Calculated properties

transition-state theory on ωB97M-V//r2SCAN+rVV10 (no better than guessing on published processes) predicts that the initial uptake of SiHCl3 with no inhibitor on Si0.5Ge0.5(100)-(2×1), with one H on each dimer atom versus amorphous SiO2 with 4.1 OH per nm² (p_precursor = 10 Pa) (remark: r2SCAN+rVV10 missed its lab check on sticking probabilities; first steps on ideal surfaces, not a film's selectivity; one patch of a glass that a learned potential made; the limits are for a further step that takes 1 s or no time; the slab has a lower form; this approach missed its lab check on selectivity; uptake on H-terminated SiGe may be too high) has a lower bound on log₁₀ of the uptake rate on H-passivated SiGe relative to that on SiO₂ (T = 400 °C) of -8.2, a lower bound on log₁₀ of the uptake rate on H-passivated SiGe relative to that on SiO₂ (T = 500 °C) of -6.8, a lower bound on log₁₀ of the uptake rate on H-passivated SiGe relative to that on SiO₂ (T = 600 °C) of -5.8, an upper bound on log₁₀[r_uptake(H-terminated SiGe)/r_uptake(SiO₂)] at T = 400 °C of -5.7, an upper bound on log₁₀[r_uptake(H-terminated SiGe)/r_uptake(SiO₂)] at T = 500 °C of -4.7 and an upper bound on log₁₀[r_uptake(H-terminated SiGe)/r_uptake(SiO₂)] at T = 600 °C of -3.9.